Calculated properties

Task: estimate the r²SCAN+rVV10 result for Y₃C (space group Immm, #71).
Answer: calculated band gap 0.00 eV

Task: estimate the HSE06 result for CaGa₄O₇ (space group C2/c, #15).
Answer: calculated band gap 4.52 eV

Q: What does HSE06 give for Mg(BF₄)F (space group C2/c, #15)?
A: The calculated band gap is 9.92 eV.

Q: What does r²SCAN give for LiCoN (space group Pmma, #51)?
A: The calculated band gap is 0.00 eV.

Q: What does r²SCAN0 give for Ba₁₆RhZr₇O₃₂ (space group P4/mmm, #123)?
A: The calculated band gap is 2.96 eV.

Task: estimate the HSE06 result for SrP₃ (space group C2/m, #12).
Answer: calculated band gap 0.96 eV

Task: estimate the G0W0 with spin-orbit coupling result for TlScZrSe₅ (space group Cmcm, #63).
Answer: calculated band gap 1.44 eV

Task: estimate the LDA result for hexagonal ZrO (space group P6̄2m, #189).
Answer: calculated band gap 0.00 eV

Task: estimate the HSE06 result for Ti₃SnO₈ (space group P2/m, #10).
Answer: calculated band gap 3.50 eV

Q: What does r²SCAN give for Bi2WO6 (space group C2/m)?
A: The calculated band gap is 2.40 eV.

Q: What does HSE06 give for SrCa3O4 (space group Pm-3m)?
A: The calculated band gap is 5.01 eV.

Q: What does HSE06 give for LiSbSe2 (space group C2/c) (remark: without spin-orbit coupling)?
A: The calculated band gap is 0.10 eV.

Q: What does HSE06 give for TlSrVO₄ (space group P2₁2₁2₁, #19)?
A: The calculated band gap is 4.30 eV.

Task: estimate the DD-r²SCANH with spin-orbit coupling result for Ag₂CuPSe₄ (space group I4̄, #82).
Answer: calculated band gap 1.15 eV

Q: What does HSE06 give for LuCl₃ (space group P6₃/mmc, #194)?
A: The calculated band gap is 4.77 eV.

Q: What does DD-RSH-CAM with spin-orbit coupling give for MgSnP2 (space group I-42d)?
A: The calculated band gap is 2.29 eV.